{"formula": "Cu3Zr4", "sg": "No. 139", "xc": "r²SCAN", "Wulff shape elongation": 1, "flatness of the equilibrium crystal habit": 1.08, "surface area fraction of the dominant form on the equilibrium crystal shape [%]": 39.8, "weighted surface energy of the Wulff shape [J/m²]": 1.80, "E_f of a 5 nm nanoparticle [eV atom⁻¹]": 0.137, "sphericity Ψ of the equilibrium particle shape": 0.96}
{"formula": "Rb6OBr4", "sg": "No. 167", "case": "(11-20) surface plane", "xc": "r2SCAN+rVV10", "γ_surf [J/m²]": 0.21}